Calculated properties

Within r²SCAN+U, Ca2NiVO6 [P2_1/m, no. 11] is found to have a states at the Fermi level of 0.15 per eV per atom.
Ba2LaWO6 [C2/m, no. 12] was studied in r²SCAN+U, where its field gradient Vzz (Ba) equals -3.63 ×10²¹ V/m², its field gradient's asymmetry (Ba) equals 0.19, its quadrupole coupling size (Ba) equals 20.7 MHz, its highest NQR line (Ba) equals 10.4 MHz, its field gradient Vzz (La) equals -6.50 ×10²¹ V/m² and its field gradient's asymmetry (La) equals 0.76.
Rh2InSi2 [I4/mmm, no. 139] was studied in r2SCAN, where its mean Bader charge (Rh) equals -1.35 e, its mean Bader charge (In) equals 0.55 e and its mean Bader charge (Si) equals 1.08 e.
Within r²SCAN+rVV10, C4H8CdCl2N8 [P2_1/c, no. 14] is found to have a calculated band gap of 4.4 eV.